hydroxylated monoclinic ZrO2(-111), with 4.5 bridging OH per nm², F atom (bonded to C; one of 2 alike) of intact adsorbed hexafluorobutadiene, coverage 0.75 per nm² by PBEsol ΔSCF on r²SCAN+rVV10 geometries (remark: its lab check passed, but had no case like this) => F 1s BE (vs. E_vac of the adsorbate-free surface, one-point calibration to experiment) 693.03 eV
Sn at the Σ9 (221)[1-10] symmetric tilt grain boundary in fcc Rh, 1.15 solute atoms per nm² by GGA-PBEsol (remark: the same calculation in r2SCAN missed its lab check) => segregation energy at the most favorable segregation site, referenced to the lowest-energy bulk Rh site (negative means segregation is favorable) -0.29 eV
Si–Si bond rupture on H₂O attack in aqueous medium (silicon represented by the cluster Si(SiH3)(OH)2–SiH3), no additional explicit waters, 1 M etchant, direct pathway without adduct formation by PBE0-D3(BJ)/SMD//B3LYP-D4 (remark: this method missed its lab check) => reactant-complex free energy at 25 °C, referenced to the free reactants 3.1 kJ/mol, transition-state Gibbs energy measured from the separated reactants, for formation of the Si-O bond, breaking of the Si-Si bond and transfer of H, 25 °C 137.6 kJ/mol, free energy of the product complex with respect to the isolated reactants at 25 °C -81.3 kJ/mol
hydroxylated anatase TiO2(001) surface (4.7 terminal OH/nm²), F atom (bonded to 2 Ti of the surface) of reacted HF (split into F (on Ti) and H (on O)), at a coverage of 0.78/nm² by r²SCAN on r²SCAN+rVV10 geometries (remark: the real surface's full reconstruction is left out; other products may be lower) => ground-state q_Bader(F) -0.76 e, QTAIM charge of F in the presence of the core hole, including the hole's charge -0.03 e, gain in QTAIM electron population of the adsorbate due to the core hole (exaggerates the charge transfer) 0.27
O adsorbed on Si/Ti-terminated TiSi(210), axes b < c < a, 1.0 O atoms/nm², most stable site by RPBE on rescaled rev-vdW-DF2 geometries (remark: the same calculation in rev-vdW-DF2 missed its lab check on pure metals) => energy change on adsorbing one oxygen atom from gaseous H2O, leaving H2 in the gas phase (negative if energy is released) -1.22 eV
a-In–Ga–Zn–O with cation ratio In:Ga:Zn = 3:1:2, O vacancy (charge +1; the missing O was bonded to 1 In, 2 Ga and 1 Zn; nearest metals In at 1.8 Å, Ga at 2.1 Å, Zn at 2.1 Å, Ga at 2.2 Å and In at 3.8 Å) by HSE06 (remark: not checked against measurements; a learned potential made the glass; it may ionize in a larger cell) => energy relative to the average of the states with one more and one fewer electron (positive means this form is never stable) 0.76 eV
Ge(001)-(2×1):H surface, apart from the reacting sites, reaction BCl2* + H* → BCl* + HCl(g) (elimination from an adsorbed fragment; the group's Cl leaves with the other site's H, and its B atom bonds to that site) at the two atoms of one dimer (Ge-BCl2 and Ge-H), 2.56 nm² simulation cell by ωB97M-V//r²SCAN+rVV10 (remark: not checked against measurements; other bonds change too) => ΔE to the non-interacting products (reaction energy) 2.68 eV, pre-desorption reaction energy (to adsorbed products) 2.45 eV, desorption energy E_des (gaseous product) 0.22 eV
CrF3(01-12) at its fivefold site, reaction Cr(CH3)3* → Cr vacancy + Cr(CH3)3(g) at a top Cr atom (originally bonded to 5 F), 1.27 nm² cell by HSE06-D3(BJ)//r²SCAN+rVV10 (remark: not checked against measurements; a state may be metastable; includes a rearrangement of the surface) => desorption energy of the volatile etch product 2.13 eV
*CCHCHCHO → *CCHCHCO + *H over Pt(111) by optB88-vdW//rev-vdW-DF2 (remark: not checked against measurements) => reaction energy for separately adsorbed reactants and products -0.50 eV
clean RuAl(110) slab, C atom (bonded to H, 2 C and Co; one of 4 alike) of intact adsorbed CoCp2, at a coverage of 1.00/nm² by r²SCAN ΔSCF on r²SCAN+rVV10 geometries (remark: its lab check passed, but had no case like this; partly dissociated, with a bond stretched by over 18%; may be in another magnetic state; at best metastable, as a reacted form is lower) => C 1s binding energy (referenced to the Fermi level, calibrated to one measured line) 283.90 eV
rutile GeO2 (P42/mnm), Sn migration by the vacancy mechanism, path: the lowest for long-range travel along one line, on Ge's site, paired with a vacancy of Ge, charge -4 by r²SCAN (remark: a rival form or path lies close; not checked against measurements) => migration volume ΔVm = ∂Em/∂P 0.3 Å³, ∂Em/∂ε_biax in the (001) plane, tensile strain positive -1 meV/%, lowest (signed) strain coefficient of the migration energy among orientations, under uniaxial tension along [100] -118 meV/%, highest change in migration barrier per unit tensile strain over all orientations, uniaxial stress along [100] 118 meV/%
N-doped 2H-MoTe2 (P63/mmc) with 1.56% of Te sites substituted (4.1×10²⁰ cm⁻³), non-SOC calculation, bulk layered phase, ordered array of charge-neutral dopants, undoped lattice constants from r2SCAN+rVV10 by r²SCAN on r²SCAN+rVV10 geometries (remark: not checked against measurements; its carriers are neither clearly free nor bound; the valence band edge is ill-defined) => computed centre of gravity of the majority-spin impurity band in the band gap above the top of the valence band 0.10 eV, computed lower edge of the spin-up (majority) impurity band in the bandgap relative to EV 0.07 eV, computed highest energy of the dopant-induced gap band in the majority spin channel with respect to the VBM 0.14 eV, in-gap impurity band filling (majority spin) 94 %, projection of the spin-up (majority) in-gap impurity band onto the N atom 7 %, weight of the majority-spin in-gap impurity band on the neighbors of N 13 %
4H-SiC (P63mc), Y on C's site, 4H polytype, quasi-cubic (k) C site, charge +3, Y relaxed off the site, like an interstitial beside a vacancy by PBEsol (partly with r²SCAN force constants) + T-matrix (remark: not checked against measurements; the defect's scattering is probably a little low; a charged defect's resonance can depend on the cell's size; from a small supercell, whose images affect the defect strongly; sensitive to a small gap between the defect's levels) => lowest resonance frequency of phonon scattering from scattering phase shifts, sharp and broad resonances alike 3.4 THz
perovskite-type CaTiO3 co-doped on the Ca sublattice with 1 Bi and 1 Li per 8 formula units, lowest-energy config. found, stress = 0, SG Pm, pseudocubic a ≤ b ≤ c, single domain, 0 K, const. strain by LDA (remark: the same calculation in r2SCAN+rVV10 missed its lab check; the perovskite cell's tilts and polarity may come from its cation order; the cell is polar, so this may be a frozen ferroelectric's response; r2SCAN+rVV10 overestimates undoped CaTiO3's permittivity) => orientationally averaged static dielectric constant 104, static relative permittivity along the a axis 122, total (electronic + ionic) dielectric constant along b 131, static dielectric constant along c 57.0
wurtzite aluminium nitride, Os-for-Al substitution (Os_Al), total magnetic moment 0 μB for q = +1 and 1 μB for q = 0 by DD-r²SCAN => mass-weighted atomic displacement between the relaxed +1 and 0 charge states 1.42 amu^½ Å, maximum ionic displacement between the +1 and 0 charge states 0.14 angstrom
amorphous InGaZnO4 with 6.9 OH/nm², band of the bend of OH bonded to two Zn (the higher in wavenumber of 2 such; one mode per cell) at the reacting site after the step O-H* + SiH3(NiPr2) → O-SiH3* + HNiPr2, slab model with a cell area of 1.2 nm² by r²SCAN+rVV10 (remark: such values missed their lab check in r2SCAN+rVV10; one small patch, and a learned potential made the glass; the product may have lower forms) => band position (harmonic approximation) 840 1/cm, harmonic vibrational frequency upon H-to-D isotopic substitution 622 1/cm
O-deficient orthorhombic Pca2_1 HfO2 with uncompensated vacancies on 1.56% of the O sites, (001) film at 0% biaxial strain, Hf32O63 cell, lowest unconstrained path found for polarization reversal in 32 formula units by r²SCAN+rVV10 (remark: not checked against measurements; a path that begins at a vacancy wasn't tried) => ferroelectric switching barrier 37.9 meV per formula unit
magnesium monoxide (MgO) (Fm-3m), complex of a Ti-for-Mg substitution and a B-for-Mg substitution (Ti_Mg–B_Mg), charge +2, spin 1/2, about C1 symmetry, nucleus: O with 1 Ti at 1.97 Å and 4 Mg at 2.03 to 2.12 Å, 1.97 Å from the atom with the most spin by HSE06 => isotropic part of the ¹⁷O hyperfine tensor 3.10 MHz, anisotropic ¹⁷O hyperfine coupling constant b (A∥ = a + 2b) -0.94 MHz, ¹⁷O nuclear quadrupole coupling e²Qq/h 1.10 MHz, EFG asymmetry (Vxx − Vyy)/Vzz 0.27, Voronoi spin population of the atom 0.000 electrons, spin-up minus spin-down p occupation in the atom's PAW sphere -0.008 electrons
gas-phase proton-transfer reaction MoOCl3I + HI → MoOCl2I2 + HCl by ωB97M-V//ωB97X-D3(BJ) (remark: this method missed its lab check on activation energies) => H(TS) − H(separated reactants) at 298 K on the singlet (S = 0) surface 51.5 kJ/mol
the aqueous cleavage of the Si-O bond of Si(NH2)3-OSiH3 (a cluster model of silicon oxynitride) by OH⁻ with N(CH3)4⁺, 3 further explicit waters, etchant at 1 mol/L, its parts already together, associative path by r²SCAN-D4/SMD//B3LYP-D4 (remark: this method missed its lab check; the change with temperature is unreliable) => log10 of the pseudo-first-order Eyring rate constant per bond in s⁻¹ at 80 °C and 1 mol/L preassociated etchant 3.0
surface-hydroxylated α-Al2O3(0001) with bridge-bonded OH at an areal density of 15.3 nm⁻², band of the antisymmetric C-H stretch of CH3 bonded to Si (6 modes per cell) at the reacting site before the step O-SiMe3* + TiCl4 → O-TiCl3* + SiMe3Cl (earlier: SiMe3(NMe2) binds at O-H and loses NMe2 as HNMe2), slab model with a cell area of 1.4 nm² by r²SCAN+rVV10 => average interatomic distance in the bonds that stretch 1.095 angstrom, bond-projected interatomic force constant in Cartesian coordinates 29.8 eV/Å²
isolated slab with 8 metal-atom layers built from bulk P21/c Hf0.5Zr0.5O2 in the (101) orientation, Hf and Zr on alternating planes, each surface covered with 3 H2O per 41 Å² cell by r²SCAN+rVV10 (remark: not checked against measurements; sensitive to the arrangement of H; the k-mesh can miss a band edge) => E_vac − E_VBM averaged over both surfaces 6.15 eV, Eea averaged over the two sides 1.58 eV, computed energy gap (counting any surface states) 4.6 eV
orthorhombic diantimony triselenide, Si-for-Se substitution (Si_Se), Wyckoff position 4c, coordinated by 3 Sb at an average distance of 2.87 Å by HSE06 => shortest Si–Se separation, defect charge +4 2.26 angstrom, off-center displacement of Si (charge state +4) 1.30 angstrom, shortest Si–Se separation, defect charge +2 2.30 angstrom, off-center displacement of Si (charge state +2) 0.65 angstrom, shortest Si–Se separation, defect charge 0 2.43 angstrom, off-center displacement of Si (charge state 0) 0.79 angstrom
a-In-W-Zn-O (In:W:Zn = 3:1:2) containing an H_i defect, 155-atom supercell, sample 4, EF at the CBM, referenced to ½H2 by HSE06 (relaxed in HSE06) (remark: a learned potential made the glass; not checked against measurements; includes a lasting rearrangement of the glass) => formation energy at the energetically preferred site for a hydroxyl beside a pair of trapped electrons, net charge -1 -0.85 eV
a-In–Ga–Zn–O with cation ratio In:Ga:Zn = 3:2:1, O atom (bonded to 1 In and 2 Ga at 1.84 to 2.07 Å), defect-free quenched configuration #8 by r²SCAN with semicore states (remark: such values missed their lab check; a learned potential made the glass) => ¹⁷O quadrupole coupling C_Q (eQV_zz/h) 4.89 MHz
aqueous [SiO(OH)3]⁻ + C9H7NO ⇌ [Si(C9H6NO)(OH)4]⁻, ligand, in any protonation state: 8-hydroxyquinolinate by r²SCAN-D4/SMD//B3LYP-D4 with no outer waters (remark: not checked against measurements, and ωB97M-V/SMD's mean absolute error on binding constants is 9.3 log units) => log Keq at 25 °C -3.5
amorphous In-Zn-O with In:Zn = 2:1, In atom (bonded to 5 O and 1 H; to 6 O without the defect; 2.08 Å from the defect) at an O vacancy holding one H (charge +1; as H on metal; the missing O was bonded to 3 In and 1 Zn; nearest metals In at 2.0 Å, Zn at 2.2 Å, In at 2.2 Å, In at 2.7 Å and Zn at 3.3 Å) by LAK on r²SCAN geometries (remark: such values missed their lab check, which had only other elements; a learned potential made the glass) => QCC C_Q for In-115 147 MHz
a single Ag adatom at a close-packed step of Ta(110) by transition-state theory on r²SCAN+rVV10 with PBEsol's prefactor (remark: this method missed its lab check on barriers; the program warned about an electronic state; the slab's magnetism may be an artefact) => per-path rate constant for interlayer hopping down the step at 25 °C 530 s⁻¹, per-path rate constant for interlayer hopping down the step at 100 °C 40000 s⁻¹, per-path rate constant for interlayer hopping down the step at 250 °C 5.5e+06 s⁻¹, per-path rate constant for interlayer hopping down the step at 400 °C 8.5e+07 s⁻¹
A-type lanthanum sesquioxide, complex of a N-for-O substitution and a F-for-O substitution (N_O–F_O), charge 0, at a 6-fold site of O and a 4-fold site of O, Cs symmetry, local vibrational mode: the only one by r²SCAN (remark: its lab check passed, but had no case like this; may lie within the host's longitudinal optical band) => harmonic wavenumber ν̃ 570 1/cm, harmonic wavenumber after ¹⁴N → ¹⁵N isotopic substitution at the defect N atom 560 1/cm
a-In–Ga–Zn–O with cation ratio In:Ga:Zn = 2:3:1, O atom (bonded to 1 In and 2 Ga; 3.03 Å from the defect) at interstitial H (charge -1; as H on metal; nearest metals Zn at 1.6 Å, Zn at 1.8 Å, In at 2.6 Å, Ga at 3.1 Å and Ga at 3.4 Å) by HSE06 on r²SCAN geometries (remark: such values missed their lab check; a learned potential made the glass; usually not the lowest form at this charge; includes a lasting rearrangement of the glass) => ¹⁷O quadrupole coupling C_Q (eQV_zz/h) 4.50 MHz
β-Mo2N(001) surface reaction MoNF5(ad) + H(ad) → MoNF4(ad) + HF(ad) (Mo/N termination) by r²SCAN+rVV10//rev-vdW-DF2 (remark: the same calculation in rev-vdW-DF2 missed its lab check; may include the slab's own magnetism; the program warned about an electronic state; the path's real top is probably higher; only an estimate, as no saddle converged) => activation barrier with respect to the separately adsorbed reactants 1.44 eV
columbium carbide (NbC) (Fm-3m), vacancy-assisted Cd migration, substituting for C, as a complex with a vacant C site by r²SCAN (remark: not checked against measurements; activation energies built on it missed their lab check) => activation energy for migration in three dimensions 2.96 eV, highest transition-state energy among the impurity hops, referenced to the ground-state impurity–vacancy complex 2.64 eV